Calculated properties

rhombohedral TiNb₃W₃Al [R3] was studied in r2SCAN+D3(BJ), where its density of electronic states g(E) within roughly 0.2 eV on either side of the Fermi level equals 0.553 states/eV per atom.
Within r2SCAN+SOC, rhombohedral ScRh₄Al₃ [R3̄m] (on the lattice of ScRh4Ga3) is found to have a density of electronic states g(E) within roughly 0.2 eV on either side of the Fermi level of 0.251 states/eV per atom.